Simulation summary

| Formula | Space group | Method | Calculated smallest direct band-gap energy Eg,dir [eV] | Calculated band gap with SOC [eV] |
|---|---|---|---|---|
| Bi2Se3O10 | C2/c | HSE06 hybrid DFT | 5.11 | 4.51 |